First-principles data

When Nb on Hf's site next to Sc on Hf's site in monoclinic HfO2 [P21/c] (charge -1, spin 1/2, about C1 symmetry, nucleus: Sc with 7 O at 2.06 to 2.31 Å, part of the defect, 3.85 Å from the atom with the most spin) is calculated with HSE06 (remark: transition-metal guests' couplings missed their lab check), the principal ⁴⁵Sc hyperfine value (smallest in size) is 2.84 MHz, the principal ⁴⁵Sc hyperfine value (middle in size) is 3.10 MHz, the principal ⁴⁵Sc hyperfine value (largest in size) is 5.19 MHz and the core-polarization part of the isotropic ⁴⁵Sc hyperfine coupling is -0.68 MHz.